DFT results

| Crystal | Symmetry | Theory | ΔE_f [eV per atom] |
|---|---|---|---|
| orthorhombic CaNi2O4 | Cmcm | r2SCAN meta-GGA | -1.68 |
| monoclinic Li2MgHfO4 | P2/c | r2SCAN meta-GGA | -2.99 |
| rhombohedral KInTe2 | R-3m | r2SCAN+rVV10 | -0.77 |
| tetragonal RuZn3 | I4/mmm | r2SCAN meta-GGA | -0.11 |